Calculated properties

Formula & Space group & System & Functional & Remark & Surface energy [J/m2] \\
\hline
SnPb2Mg3Se6(010) & C2/m, no. 12 & 6.2 Å slab & GGA-PBE & - & 0.5 \\
Hg5Se4Te(100) & I-4m2, no. 119 & 8.8 Å slab & LAK & doubtful: it includes the strain energy of another functional's geometry & 0.2 \\
zinc silicon nitride(11-20) & R-3m, no. 166 & 5.6 Å slab & SevenNet-0+D3(BJ) (machine-learned potential) & - & 1.8 \\
InGaP2 & P3m1 & (11-20) surface, 8.0 Å film & GGA-PBEsol & - & 0.6 \\